DFT results

r²SCAN gives orthorhombic intermetallic YbPdGa<sub>2</sub> (space group Cmcm) a free-carrier plasma energy without interband screening of 4.28 eV, a smallest principal Drude plasma energy ħω_p of 4.06 eV, a lowest plasmon energy of 13.33 eV, a LSPR quality factor −ε′/ε″ (λ = 633 nm) of 0.31, a solar absorptance α<sub>s</sub> (opaque) of 37 % and a visible light transmittance of a 10 nm film of 30 %.

r²SCAN predicts that Co3B (space group Cmcm) has a free-carrier plasma energy without interband screening of 5.24 eV, a smallest principal Drude plasma energy ħω_p of 4.56 eV, a lowest plasmon energy of 16.63 eV, a LSPR quality factor −ε′/ε″ (λ = 633 nm) of 0.14, a solar absorptance α<sub>s</sub> (opaque) of 38 % and a visible light transmittance of a 10 nm film of 23 %.